In2GaAlSe6 (C2/c) was studied in HLE16, where its electron effective mass equals 0.25 m_e. SrAg$_3$Ga$_4$ (P4/mmm) was studied in PBEsol, where its theoretical band gap E$_g$ equals 0.00 eV. Within AM05, a neutral Al-on-Nb antisite in Ta$_2$NbAl$_9$ (I4/mmm) (48-atom supercell) is found to have a density of states within about 0.4 eV of the Fermi energy of 0.273 states/eV per atom. iridium oxide (Pa$\bar{3}$) was studied in BEEF-vdW, where its density of states within about 0.4 eV of the Fermi energy equals 0.629 states/eV per atom. An ultrathin sheet of VSnS$_2$Se$_2$ (Pm) (2-layer) was studied in r²SCAN+D3(BJ) (remark: doubtful), where its spin polarization near the Fermi level equals 65.27 %. Gd at the La position in Mg$_2$LaPd$_2$ (I4/mmm) (substitution level 1/5) was studied in r2SCAN, where its density of states within about 0.4 eV of the Fermi energy equals 0.487 states/eV per atom, its spin polarization near the Fermi level equals 1.26 %, its net spin magnetic moment per cell equals 7.258 μ_B and its maximum local spin moment equals 7.125 μ_B. ordered Mg$_2$Si$_{0.25}$Sn$_{0.75}$ (Pm$\bar{3}$m) was studied in LDA, where its average volume per atom equals 23.8 Å^3/atom. Within PBEsol, Ta$_5$Mo (Cmmm) is found to have a density of states within about 0.4 eV of the Fermi energy of 1.142 states/eV per atom. Within r²SCAN+rVV10, As at the S position (site 2 of 2) in ordered MoS$_{0.5}$Te$_{1.5}$ (P3m1) (substitution level 1/6) is found to have a lattice constant a of 3.458 angstrom, a unit cell dimension c of 27.28 angstrom, a ⟨d⟩ from the doped site to its 3 NNs of 2.550 angstrom and a relative variation of the volume per atom of 0.220 %. Within vdW-DF2, a neutral vacancy on the Se sublattice in a sheet of Hf$_2$TaSe$_6$ (36-atom supercell) (remark: doubtful: the average over energy may be far from the value at the Fermi level itself, and can even change the other way) is found to have a density of states within about 0.4 eV of the Fermi energy of 0.468 states/eV per atom. Ti$_2$CrAg (P4/mmm) was studied in SOGGA, where its density of states within about 0.4 eV of the Fermi energy equals 0.943 states/eV per atom, its G$_{VRH}$ equals 41.08 GPa, its VRH Young's modulus equals 112.7 GPa, its elastic constant C$_{11}$ equals 243.2 GPa, its elastic constant C$_{12}$ equals 98.31 GPa and its elastic constant C$_{13}$ equals 122.6 GPa. Within PBEsol, LaYRu$_2$Pb$_2$Si$_2$ (P$\bar{1}$) is found to have an average volume per atom of 21.2 Å^3/atom. A neutral vacancy on the Sc sublattice (site 1 of 2) in Sc$_2$ZnVO$_6$ (P1) (relative to the pure elements, supercell of 30 atoms) was studied in r2SCAN, where its ΔE$_f$ equals 7.51 eV. A neutral vacancy on the O sublattice (site 1 of 3) in Ti$_2$N$_2$O (P1) (relative to the pure elements, supercell of 30 atoms) was studied in HSE06 (remark: doubtful: it includes the strain energy of another functional's geometry), where its ΔE$_f$ equals 4.63 eV. CuPt-ordered Ga2PAs (R3m) was studied in LDA, where its E$_{form}$ equals -0.34 eV/atom. Within HLE16, Co at the Zn position in zinc oxide (substitution level 1/24) is found to have a theoretical HOMO-LUMO energy gap ΔE$_{HL}$ of 1.487 eV. Within mBEEF, Mg$_3$HgTeSe$_3$ (R3m) (remark: doubtful) is found to have a reciprocal of the direction-averaged inverse hole effective mass of 0.409 m_e. Within r2SCAN, ordered Cs$_{0.5}$Rb$_{0.5}$Au(110) surface (Amm2) (12.1 Å thick film) is found to have an average nearest-neighbor distance of 3.209 angstrom, a slab thickness d between the centres of the outermost atoms of 10.89 angstrom and a minimum nearest-neighbour distance of 2.905 angstrom. LaPt$_2$Zn$_4$(100) surface (P4$_2$/mnm) (11.3 Å thick film) was studied in r2SCAN, where its surface formation energy equals 1.53 J/m². Ag at the Au position in Nb$_3$Au (P4/mmm) (substitution level 1/8) was studied in r2SCAN, where its lattice constant a equals 3.379 angstrom, its unit cell dimension c equals 6.245 angstrom, its ⟨d⟩ from the doped site to its 14 NNs equals 3.058 angstrom and its relative variation of the volume per atom equals 0.053 %. Within r2SCAN, MgAgCl$_3$(10$\bar{1}$0) surface (P$\bar{3}$1m) (22.7 Å thick film) is found to have an average nearest-neighbor distance of 2.453 angstrom, a slab thickness d between the centres of the outermost atoms of 21.94 angstrom and a minimum nearest-neighbour distance of 2.316 angstrom. A neutral Ta vacancy (site 2 of 2) in trigonal VWTa2S8 (P3m1, trigonal) (36 atoms per supercell) was studied in r²SCAN+D3(BJ), where its density of states within about 0.4 eV of the Fermi energy equals 0.292 states/eV per atom, its spin polarization near the Fermi level equals -12.67 % and its maximum local spin moment equals 1.009 μ_B. Within r2SCAN, a neutral Ge self-interstitial in Sn$_4$GeS$_4$Se (Cm) (relative to the pure elements, supercell of 30 atoms) (remark: doubtful: it includes the strain energy of another functional's geometry) is found to have a ΔE$_f$ of 2.56 eV. Within PBEsol, calcium tungstate(100) surface (I4$_1$/amd) (7.4 Å thick film) is found to have an ionization potential (IP) of 7.59 eV. Within HISS, the (010) surface of WAlO4 (P21/c) (9.0 Å film) (remark: doubtful) is found to have a theoretical lowest direct band-gap energy E$_{dir}$ of 0.589 eV. In$_4$GaTe$_3$Se$_2$(010) surface (R3m) (6.3 Å thick film) was studied in HSE06, where its density of states within about 0.2 eV of the Fermi energy equals 0.199 states/eV per atom. Within SCAN+rVV10, AlIn$_2$Ga$_5$As$_7$Sb (Pm) (remark: doubtful: it includes the strain energy of another functional's geometry) is found to have an E$_{mix}$ (ref. In$_3$Ga$_5$As$_7$Sb and Al$_3$Ga$_5$As$_7$Sb, both Pm) of 7.453 meV atom⁻¹. cadmium telluride(100) surface (Pnma) (14.1 Å thick film) was studied in PBEsol+D3(BJ), where its theoretical lowest direct band-gap energy E$_{dir}$ equals 0.756 eV. In experiments on bulk CdTe (F-43m), the band gap is 1.49 eV (300 K). Cd$_3$SSe$_2$(10$\bar{1}$0) surface (P6$_3$mc) (11.0 Å thick film) was studied in PBEsol, where its surface formation energy equals 0.32 J/m². NaPSe$_3$(010) surface (C2/m) (15.3 Å thick film) was studied in r2SCAN, where its theoretical band gap E$_g$ equals 1.42 eV. Within MACE-MPA-0 (machine-learned potential), Ta$_6$NbCo$_6$ (R$\bar{3}$m) is found to have an E$_{form}$ of -0.25 eV/atom. A neutral vacancy on the Au sublattice in BaAu$_3$Ga$_2$ (P6/mmm) (36-atom supercell) was studied in HISS, where its density of states within about 0.4 eV of the Fermi energy equals 0.396 states/eV per atom.